Calculated properties

1. NaAlSe2 [C2/c]: PBEsol V/N 24 Å³/atom
2. Mg7ReC12 [No. 1], middle pair: SevenNet-0+D3(BJ) (machine-learned potential) E_int of the pair (< 0 for attraction) -0.035 eV
3. (110)-oriented InAlP2 surface [No. 122], 4.0 Å film: HSE06 valence band maximum below the vacuum level 6.2 eV
4. (100)-oriented La4GeSb surface [No. 11], 12.2 Å film: r2SCAN+SOC electronic density of states near the Fermi level (within about 0.2 eV) 0.831 states/eV per atom
5. (010)-oriented Cs2PbSbH surface [No. 11], 9.3 Å film: HISS valence band maximum below the vacuum level 2.9 eV
6. Zr4Rh4SbAs3 [P-43m]: r2SCAN V/N 19 Å³/atom
7. Y2ZnSi [No. 12]: PET-OMat-S (machine-learned potential) Hill-averaged shear modulus GH 27.67 GPa, E_Hill 73.31 GPa, Poisson's ratio (Hill) 0.325, polycrystalline longitudinal sound velocity 4.559 km s⁻¹, transverse wave speed cT in a polycrystalline solid 2.323 km s⁻¹, Debye temperature (elastic) 276.7 K
8. K2FeO6I [No. 225], neutral iron-on-iodine antisite defect, 40-atom cell: r2SCAN+rVV10 (remark: not the ground state) total spin moment ms of the cell 25 μ_B, largest atomic spin magnetic moment 4.045 μ_B
9. Ge3Se2O4 [No. 1]: OFR2 V/N 17 Å³/atom
10. Ga4Al3P7 [No. 44], indium substituting for gallium (site 2 of 2), 1 in 8: LDA (remark: doubtful: it includes the strain energy of another functional's geometry) substitution energy E_sub 0.4 eV
11. (11-20)-oriented HfPdNiAl surface [No. 187], 10.4 Å film: v2-sregTM electronic density of states near the Fermi level (within about 0.2 eV) 0.635 states/eV per atom
12. Nb2SC MAX phase [P63/mmc], (11-20) surface, 6.5 Å film: AM05 electronic density of states near the Fermi level (within about 0.2 eV) 0.711 states/eV per atom